tetragonal BiGaO₃ (bismuth gallium oxide) (I4/m, tetragonal)
functional: r2SCAN
surface energy of the lowest termination of the easiest face: 0.54 J/m²

triclinic Zr₂VW₂ReO₁₆ (P1̄, triclinic)
functional: r²SCAN+rVV10
shear modulus: 46 GPa
Young's modulus: 111 GPa

cubic NiGaSi (nickel gallium silicide) (F4̄3m, cubic)
functional: r2SCAN
density: 6.26 g/cm³
energy above competing phases: 23 meV/atom
cohesive energy: 4.41 eV/atom
states at Fermi level: 0.30 per eV per atom

orthorhombic TaNiGe (tantalum nickel germanide) (Pnma, orthorhombic)
functional: r2SCAN
shear modulus: 84 GPa
Young's modulus: 223 GPa

orthorhombic NiP₂ (nickel phosphide) (Pnnm, orthorhombic)
functional: r2SCAN
shear modulus: 101 GPa
Young's modulus: 248 GPa

tetragonal YNi₃P₃ (yttrium nickel phosphide) (I4/mmm, tetragonal), (107) face, nonmagnetic calculation
functional: PBEsol
work function: 4.2 eV

Si4Te5Se3 (I-4), Sb on Te's site
functional: r²SCAN, against HSE06's band edges
defect's donor level, below the conduction-band bottom: 1.75 eV
defect's acceptor level, above the valence-band top: 1.95 eV
defect's deepest level, from the nearer band edge: 0.75 eV
peak energy of the acceptor's emission: 1.71 eV
defect's classical barrier to capture: 2.96 eV

triclinic SrZnMn(PO₄)₂ (P1̄, triclinic)
functional: r²SCAN+U
largest atomic moment: 4.17 μB
magnetisation: 0.00 T
lead of parallel spins over the best other order: -4 meV per magnetic atom